| formula | case | theory | remark | result |
|---|---|---|---|---|
| clean Mo(110) | reaction PhPO3H2 → C6H6O3P* + H* (by C-H scission; PhPO3H2 = phenylphosphonic acid), 1.12 nm² of surface per supercell | r2SCAN+rVV10 | - | C–H separation at the saddle point for the bond that breaks 1.68 angstrom; lower bound for the imaginary normal-mode frequency of the first-order saddle point 1081 cm⁻¹ |
| bare Cu(111) | reaction Ta(NMe2)5 → C10H29N5Ta* + H* (by C-H scission; Ta(NMe2)5 = pentakis(dimethylamido)tantalum), 0.88 nm² cell | r2SCAN+rVV10 | crowded by its periodic images | C–H separation at the saddle point for the bond that breaks 1.80 angstrom; lower bound for the imaginary normal-mode frequency of the first-order saddle point 466 cm⁻¹; ZPE correction to the transition-state energy, relative to the separated reactants -0.18 eV |
| clean (100)-oriented TiN surface | reaction SiMe3(OMe) → C4H11OSi* + H* (by C-H scission, on the surface's metal atoms; SiMe3(OMe) = methoxytrimethylsilane), 1.16 nm² of surface per supercell | r2SCAN+rVV10 | - | C–H separation at the saddle point for the bond that breaks 1.64 angstrom; lower bound for the imaginary normal-mode frequency of the first-order saddle point 1009 cm⁻¹; ZPE correction to the transition-state energy, relative to the separated reactants -0.13 eV |
| clean Ru(0001) | reaction hexyne → C6H9* + H* (by C-H scission; hexyne = 3-hexyne), 1.01 nm² of surface per supercell | r2SCAN+rVV10 | - | C–H separation at the saddle point for the bond that breaks 1.59 angstrom; lower bound for the imaginary normal-mode frequency of the first-order saddle point 946 cm⁻¹; ZPE correction to the transition-state energy, relative to the separated reactants -0.19 eV |
| clean W(110) | reaction AlMe3 → C3H8Al* + H* (by C-H scission; AlMe3 = trimethylaluminium), 1.13 nm² of surface per supercell | r2SCAN+rVV10 | - | C–H separation at the saddle point for the bond that breaks 1.63 angstrom; lower bound for the imaginary normal-mode frequency of the first-order saddle point 882 cm⁻¹ |
| H-covered GaN(0001)-2×2 with N adatoms | reaction Ga(CH3)3(g) + H* → Ga(CH3)2* + CH4(g) (exchange with a surface group; the molecule's C atom bonds to the surface group's H atom, and the rest of the molecule stays on the surface) at a surface N adatom, 1.05 nm² cell | r2SCAN+rVV10 | - | transition-state interatomic distance of the C–H bond made in the reaction 1.44 angstrom; transition-state interatomic distance of the Ga–C bond broken in the reaction 2.22 angstrom; transition-state interatomic distance of the N–H bond broken in the reaction 1.35 angstrom; lower bound on the size of the imaginary frequency along the reaction coordinate at the TS 1405 cm⁻¹ |
| clean Ir(111) | reaction SiMe3(NMe2) → C5H14NSi* + H* (by C-H scission; SiMe3(NMe2) = (dimethylamino)trimethylsilane), 1.02 nm² of surface per supercell | r2SCAN+rVV10 | - | C–H separation at the saddle point for the bond that breaks 1.39 angstrom; lower bound for the imaginary normal-mode frequency of the first-order saddle point 716 cm⁻¹; ZPE correction to the transition-state energy, relative to the separated reactants -0.09 eV |
| clean Pt(111) | reaction Hf(OtBu)4 → C16H35HfO4* + H* (by C-H scission; Hf(OtBu)4 = tetrakis(tert-butoxo)hafnium), 1.67 nm² of surface per supercell | r2SCAN+rVV10 | its electronic state is in doubt | C–H separation at the saddle point for the bond that breaks 1.53 angstrom; lower bound for the imaginary normal-mode frequency of the first-order saddle point 884 cm⁻¹; ZPE correction to the transition-state energy, relative to the separated reactants -0.20 eV |